DFT results

NbNiSn (P63/mmc), neutral Sn-on-Nb antisite, 36-atom cell by HISS -> mean density of states in a window of roughly ±0.4 eV centred on E_F 0.366 states/eV per atom
Zr6NO (R32), C substituting for O, 1 in 4 by r2SCAN (remark: doubtful: a label or description may not fit the structure that was computed) -> ΔE_sub 4.13 eV
HfTi5Nb2N8 (I4/mmm), neutral N vacancy (next to 1 Hf, 2 Nb and 3 Ti), 32-atom cell, from the pure elements by r2SCAN+SOC -> defect formation energy 2.50 eV
CdO (Pm-3n), (110) surface, 8.8 Å film by HSE06 -> surface energy σ 0.53 J m⁻² [lab value: CdO (Fm-3m): mean surface energy = 0.5 J/m² (rough surface enthalpy from heat of dissolution of powder, heat of solution calorimetry)]
IrNiSe4 (C2/m), substitutional sulfur on the selenium site (S_Se) (next to 2 Ir and 1 Ni), 1 in 24 by PET-OMat-S (machine-learned potential) (remark: doubtful: it includes the strain energy of another functional's geometry) -> ΔE_sub -0.02 eV
La3Ni3Ge2(001) surface (Cmcm), 7.9 Å film by MACE-MPA-0 (machine-learned potential) -> surface energy σ 0.92 J m⁻²
Ba9In4N (P-1), neutral barium antisite on the indium site (Ba_In), 28-atom cell, from the pure elements by r2SCAN+SOC (remark: doubtful: it includes the strain energy of another functional's geometry) -> defect formation energy 1.30 eV
Ta3GeN (Cmcm), substitutional bismuth on the germanium site (Bi_Ge), 1 in 6 by HSE06 -> ΔE_sub 3.02 eV
NiCuTe (P4/nmm), (001) surface, 17.3 Å film by r2SCAN -> work function φ 4.27 eV
YSc4AlN6 (Cm), neutral nitrogen-site vacancy (V_N) (next to 2 Al and 4 Sc), 24-atom cell, from the pure elements by HSE06 (remark: doubtful: it includes the strain energy of another functional's geometry) -> defect formation energy 3.56 eV
HfSnGe2O8 (C2/m), substitutional nitrogen on the oxygen site (N_O) (next to 1 Ge, 1 Hf and 1 Sn), 1 in 24 by LDA (remark: doubtful) -> calculated widest band gap in the vicinity of the Fermi level 1.171 eV
RbH3O2 (Cmc2_1) by evGW0@r2SCAN -> calculated widest band gap in the vicinity of the Fermi level 7.390 eV, calculated energy gap between occupied and unoccupied states 7.390 eV
B7N4P3 (Imm2), substitutional silicon on the boron site (Si_B) (site 5 of 7), 7.14% Si by HSE06 (remark: doubtful: the cell isn't fully relaxed) -> calculated widest band gap in the vicinity of the Fermi level 0.777 eV, calculated energy gap between occupied and unoccupied states 0.000 eV
Ti2CrIr (P4/mmm), substitutional platinum on the iridium site (Pt_Ir), 1 in 8 by r2SCAN (remark: doubtful: the cells may be in different spin or electronic states, so their differences needn't come from the stated change) -> cell parameter a 4.367 angstrom, lattice constant c 3.037 angstrom, average distance from the impurity site to the 8 nearest atoms 2.684 angstrom, relative change in volume per atom 1.847 %
Ta5W6Mo(001) surface (Immm), 6.8 Å film by LDA -> mean density of states in a window of roughly ±0.2 eV centred on E_F 0.998 states/eV per atom
Ru3Pt5 (P4/mmm), Ag substituting for Ru (site 2 of 2), 16.7% Ag by rev-vdW-DF2 -> mean density of states in a window of roughly ±0.4 eV centred on E_F 1.296 states/eV per atom
Si2CGe (Pmc2_1), substitutional lead on the silicon site (Pb_Si) (site 1 of 4), 1 in 16 by PBEsol (remark: doubtful: the cell, or its vacuum, may be too small for this result) -> ΔE_sub 1.93 eV
Ti2V2CN3 (R-3m) by HSE06 -> mean density of states in a window of roughly ±0.2 eV centred on E_F 0.416 states/eV per atom
TiNiSi-type YPdAl(001) surface, 15.3 Å film by HSE03 (remark: doubtful: it includes the strain energy of another functional's geometry) -> surface energy σ 1.50 J m⁻²
InGa3As3Bi (Cm) by r2SCAN -> mean density of states in a window of roughly ±0.4 eV centred on E_F 0.150 states/eV per atom
In4Se5S3 (Cm) by rVV10 -> formation energy from the elements -0.40 eV per atom
Ba2OsInO6 (Fm-3m), substitutional lanthanum on the barium site (La_Ba), 1 in 8 by r2SCAN (remark: not the ground state) -> net spin magnetic moment per cell 11 μB, highest spin moment of any atom 1.514 μB
SrAuAg (P-6m2) by PBEsol -> V/N 24.8 A^3/atom
YH2Cl (P6/mmm) by WC -> calculated energy gap between occupied and unoccupied states 0.000 eV
KScSe2 (R3m), (11-20) surface, 17.7 Å film by HSE12s -> calculated direct band gap 2.587 eV
Ag4TeO4S (P213), Fe substituting for Ag (6-fold site), 1 in 16 by PBEsol (remark: doubtful: the moment doesn't fit the electron count, so bands are partly filled on this k-mesh) -> net spin magnetic moment per cell 3.25 μB, highest spin moment of any atom 2.905 μB
Ca4TiN4 (P-1), substitutional scandium on the titanium site (Sc_Ti), 1 in 4 by optB88-vdW (remark: doubtful: it includes the strain energy of another functional's geometry) -> ΔE_sub 2.19 eV
Zr2InS4 (P2/m) by r2SCAN -> mean density of states in a window of roughly ±0.4 eV centred on E_F 0.344 states/eV per atom
delta-Al3Ni2 (P-3m1), (11-20) surface, 8.0 Å film by LDA (remark: doubtful) -> mean density of states in a window of roughly ±0.2 eV centred on E_F 0.479 states/eV per atom
Ga2Si2O7 (P21/c), Pb substituting for Ga, 1 in 8 by SOGGA (remark: doubtful: it includes the strain energy of another functional's geometry) -> ΔE_sub 3.38 eV
Ni7Li3Cu2 (Pmm2) by MACE-MPA-0 (machine-learned potential) -> V/N 11.4 A^3/atom
Ti8C3N2 (C2/m) by r2SCAN -> cell parameter a 10.48 angstrom, lattice parameter b 6.056 angstrom, lattice constant c 5.249 angstrom